Computed values

## InGaZnO4 (amorphous, low density, 5.53 g/cm³), In atom (bonded to 5 O; 3.33 Å from the defect) at interstitial H (charge +1; as a hydroxyl; nearest metals In at 2.7 Å, In at 2.8 Å, In at 3.0 Å, Ga at 3.2 Å and Ga at 3.3 Å)
HSE06 on r2SCAN geometries results
remark: such values missed their lab check, which had only other elements; a learned potential made the glass; includes a lasting rearrangement of the glass
C_Q(¹¹⁵In): -234 MHz

## amorphous ternary oxide containing indium and gallium in a mole ratio of 1 to 1, In atom (bonded to 6 O at 2.10 to 2.37 Å), defect-free, quenched sample 6
LAK on r2SCAN geometries results
remark: such values missed their lab check, which had only other elements; a learned potential made the glass
C_Q(¹¹⁵In): -187 MHz

## amorphous In-Ga-Zn oxide (In:Ga:Zn = 5:1:3), In atom (bonded to 5 O and 1 H; to 5 O without the defect; 1.90 Å from the defect) at interstitial H (charge -1; as H on metal; nearest metals In at 1.8 Å, In at 1.9 Å, Zn at 2.7 Å, Zn at 3.4 Å and In at 3.4 Å)
r2SCAN results
remark: such values missed their lab check, which had only other elements; a learned potential made the glass; usually not the lowest form at this charge; includes a lasting rearrangement of the glass
C_Q(¹¹⁵In): -195 MHz
asymmetry parameter η of the electric field gradient tensor: 0.38

## amorphous In-Zn oxide (In:Zn = 2:1), In atom (bonded to 5 O at 2.11 to 2.16 Å), defect-free, quenched sample 5
r2SCAN with semicore states results
remark: such values missed their lab check, which had only other elements; a learned potential made the glass
C_Q(¹¹⁵In): -195 MHz

## non-crystalline In–Ga–Zn oxide with [In]:[Ga]:[Zn] = 1:3:2, In atom (bonded to 5 O; to 6 O without the defect; 2.44 Å from the defect) at an O vacancy with one H 2.1 Å away (charge -1; as H on metal; the missing O was bonded to 1 In, 1 Ga and 1 Zn; the metals nearest to the vacant site are Zn at 1.5 Å, Ga at 1.6 Å, In at 2.4 Å, Ga at 3.1 Å and Zn at 3.3 Å)
r2SCAN results
remark: such values missed their lab check, which had only other elements; a learned potential made the glass; the structure isn't a minimum in HSE06; metals trap two of the electrons, and in HSE06 such forms are almost never as stable as charge +1
C_Q(¹¹⁵In): -203 MHz
asymmetry parameter η of the electric field gradient tensor: 0.50

## non-crystalline In–Ga–Zn oxide with [In]:[Ga]:[Zn] = 10:1:1, In atom (with a share of the trapped electrons; neighbours O at 2.06, 2.14, 2.15 and 2.45 Å; nearest metal In at 2.85 Å; 2.05 Å from the defect) at an O vacancy (charge 0; the missing O was bonded to 3 In and 1 Zn; nearest metals In at 2.1 Å, In at 2.1 Å, Zn at 2.6 Å, In at 2.9 Å and Zn at 3.7 Å)
HSE06 on r2SCAN geometries results
remark: such values missed their lab check, which had only other elements; a learned potential made the glass; the sign means little, as η is near 1
C_Q(¹¹⁵In): 176 MHz
asymmetry parameter η of the electric field gradient tensor: 0.89

## non-crystalline In–Ga–Zn oxide with [In]:[Ga]:[Zn] = 2:1:3, In atom (bonded to 6 O; 2.71 Å from the defect) at interstitial H (charge +1; as a hydroxyl; nearest metals In at 2.5 Å, In at 2.6 Å, Ga at 2.6 Å, Zn at 2.7 Å and In at 2.7 Å)
HSE06 on r2SCAN geometries results
remark: such values missed their lab check, which had only other elements; a learned potential made the glass
C_Q(¹¹⁵In): 219 MHz

## non-crystalline In–Ga–Zn oxide with [In]:[Ga]:[Zn] = 3:1:1, In atom (bonded to 5 O; 3.14 Å from the defect) at an O vacancy holding one H (charge +1; as H on metal; the missing O was bonded to 2 In, 1 Ga and 1 Zn; nearest metals Ga at 1.8 Å, Zn at 2.3 Å, In at 2.6 Å, In at 2.9 Å and In at 3.1 Å)
LAK on r2SCAN geometries results
remark: such values missed their lab check, which had only other elements; a learned potential made the glass
C_Q(¹¹⁵In): 322 MHz

## non-crystalline In–Ga–Zn oxide with [In]:[Ga]:[Zn] = 2:3:1, In atom (bonded to 5 O; 3.65 Å from the defect) at an O vacancy (charge +2; the missing O was bonded to 2 In and 2 Ga; nearest metals Ga at 2.1 Å, In at 2.3 Å, Ga at 2.4 Å, In at 2.7 Å and Ga at 3.3 Å)
r2SCAN results
remark: such values missed their lab check, which had only other elements; a learned potential made the glass
C_Q(¹¹⁵In): 264 MHz
asymmetry parameter η of the electric field gradient tensor: 0.49

## amorphous ternary oxide containing indium and gallium in a mole ratio of 3 to 1, In atom (bonded to 5 O; to 6 O without the defect; 2.52 Å from the defect) at an O vacancy (charge +2; the missing O was bonded to 3 In and 1 Ga; nearest metals In at 2.2 Å, Ga at 2.2 Å, In at 2.3 Å, In at 2.5 Å and In at 3.3 Å)
r2SCAN results
remark: such values missed their lab check, which had only other elements; a learned potential made the glass; the structure isn't a minimum in HSE06
C_Q(¹¹⁵In): 330 MHz
asymmetry parameter η of the electric field gradient tensor: 0.39

## In2O3 in the amorphous phase, In atom (bonded to 5 O; 3.99 Å from the defect) at an O vacancy (charge 0; the missing O was bonded to 4 In; nearest metals In at 2.0 Å, In at 2.2 Å, In at 2.5 Å, In at 2.5 Å and In at 3.4 Å)
HSE06 on r2SCAN geometries results
remark: such values missed their lab check, which had only other elements; a learned potential made the glass; it may ionize in a larger cell
C_Q(¹¹⁵In): -261 MHz

## amorphous ternary oxide containing indium and gallium in a mole ratio of 1 to 2, In atom (bonded to 5 O; 3.28 Å from the defect) at an O vacancy holding two H (charge +2; as one H on metal and a hydroxyl; the missing O was bonded to 2 Ga; nearest metals Ga at 1.8 Å, Ga at 2.0 Å, Ga at 2.7 Å, In at 3.3 Å and In at 3.5 Å)
LAK on r2SCAN geometries results
remark: such values missed their lab check, which had only other elements; a learned potential made the glass
C_Q(¹¹⁵In): 259 MHz

## non-crystalline In–Ga–Zn oxide with [In]:[Ga]:[Zn] = 3:2:1, In atom (neighbours O at 2.08, 2.12, 2.12, 2.23 and 2.31 Å; nearest metal Ga at 3.03 Å; 2.24 Å from the defect) at an O vacancy (charge +2; the missing O was bonded to 1 In, 1 Ga and 1 Zn; nearest metals In at 2.2 Å, Ga at 2.5 Å, Zn at 2.7 Å, Zn at 2.7 Å and In at 3.5 Å)
r2SCAN results
remark: such values missed their lab check, which had only other elements; a learned potential made the glass
C_Q(¹¹⁵In): -249 MHz
asymmetry parameter η of the electric field gradient tensor: 0.41

## amorphous In-Ga-Zn oxide (In:Ga:Zn = 5:1:6), In atom (bonded to 5 O; 3.72 Å from the defect) at an O vacancy holding one H (charge +1; as H on metal; the missing O was bonded to 3 In and 1 Ga; nearest metals Ga at 1.7 Å, In at 2.4 Å, In at 2.4 Å, In at 2.8 Å and Zn at 3.5 Å)
HSE06 on r2SCAN geometries results
remark: such values missed their lab check, which had only other elements; a learned potential made the glass
C_Q(¹¹⁵In): -165 MHz

## amorphous In-Ga-Zn oxide (In:Ga:Zn = 1:2:1), In atom (with a share of the trapped electrons; neighbours O at 2.14, 2.22, 2.27, 2.42 and 2.45 Å; nearest metal Zn at 3.02 Å; 3.4 Å from the defect) at an O vacancy holding one H (charge -1; as H on metal; the missing O was bonded to 2 In, 1 Ga and 1 Zn; nearest metals Zn at 1.9 Å, In at 2.3 Å, In at 2.3 Å, Ga at 2.5 Å and In at 3.4 Å)
r2SCAN results
remark: such values missed their lab check, which had only other elements; a learned potential made the glass; it may ionize in a larger cell; metals trap two of the electrons, and in HSE06 such forms are almost never as stable as charge +1; the sign means little, as η is near 1
C_Q(¹¹⁵In): 172 MHz
asymmetry parameter η of the electric field gradient tensor: 0.83

## amorphous In-Ga-Zn oxide (In:Ga:Zn = 4:1:1), In atom (bonded to 5 O at 2.03 to 2.54 Å), defect-free, quenched sample 5
LAK on r2SCAN geometries results
remark: such values missed their lab check, which had only other elements; a learned potential made the glass
C_Q(¹¹⁵In): -311 MHz

## amorphous In-Ga oxide (In:Ga = 2:1), In atom (bonded to 6 O; 3.40 Å from the defect) at interstitial H (charge -1; as H on metal; nearest metals Ga at 1.5 Å, In at 2.5 Å, Ga at 2.6 Å, Ga at 3.1 Å and In at 3.4 Å)
r2SCAN results
remark: such values missed their lab check, which had only other elements; a learned potential made the glass; usually not the lowest form at this charge; includes a lasting rearrangement of the glass; the sign means little, as η is near 1
C_Q(¹¹⁵In): 233 MHz
asymmetry parameter η of the electric field gradient tensor: 0.97

## amorphous ternary oxide containing indium and zinc in a mole ratio of 5 to 1, In atom (bonded to 5 O; 2.80 Å from the defect) at interstitial H (charge -1; as a hydroxyl; nearest metals In at 2.6 Å, In at 2.8 Å, In at 2.8 Å, In at 2.8 Å and In at 2.8 Å)
LAK on r2SCAN geometries results
remark: such values missed their lab check, which had only other elements; a learned potential made the glass; it may ionize in a larger cell; metals trap two of the electrons, and in HSE06 such forms are almost never as stable as charge +1; includes a lasting rearrangement of the glass
C_Q(¹¹⁵In): -246 MHz

## amorphous ternary oxide containing indium and zinc in a mole ratio of 1 to 2, In atom (bonded to 6 O; 3.56 Å from the defect) at an O vacancy (charge +2; the missing O was bonded to 4 Zn; nearest metals Zn at 2.0 Å, Zn at 2.1 Å, Zn at 2.3 Å, Zn at 2.5 Å and Zn at 3.5 Å)
HSE06 on r2SCAN geometries results
remark: such values missed their lab check, which had only other elements; a learned potential made the glass; includes a lasting rearrangement of the glass
C_Q(¹¹⁵In): -234 MHz

## amorphous In-Ga-Zn oxide (In:Ga:Zn = 2:1:2), In atom (bonded to 6 O; to 5 O without the defect; 2.81 Å from the defect) at an O vacancy holding two H (charge +2; as one H on metal and a hydroxyl; the missing O was bonded to 2 In and 1 Zn; nearest metals In at 1.8 Å, Zn at 2.5 Å, Zn at 2.7 Å, In at 2.8 Å and Zn at 3.2 Å)
LAK on r2SCAN geometries results
remark: such values missed their lab check, which had only other elements; a learned potential made the glass; the structure isn't a minimum in HSE06; includes a lasting rearrangement of the glass
C_Q(¹¹⁵In): 316 MHz

## non-crystalline In–Ga–Zn oxide with [In]:[Ga]:[Zn] = 1:3:6, In atom (bonded to 5 O at 2.10 to 2.18 Å), defect-free, quenched sample 5
r2SCAN with semicore states results
remark: such values missed their lab check, which had only other elements; a learned potential made the glass
C_Q(¹¹⁵In): 371 MHz